DFT results

Crystal	Symmetry	Theory	Magnetic moment [μB per atom]
rhombohedral Tl₂Cr₃O₁₂	#148	r²SCAN+U	0.00